Calculated properties

We ran DD-PBE0 on HSE06 geometries on Ti on In's site next to interstitial O in bixbyite In2O3 (Ia-3) (charge +2, spin 1/2, on the In site with 6 O at a mean 2.19 Å, about C1 symmetry, nucleus: Ti with 7 O at 1.91 to 2.13 Å, part of the defect, 2.13 Å from the atom with the most spin) and found that its site spin magnetisation (Voronoi-cell integration) is -0.017 electrons.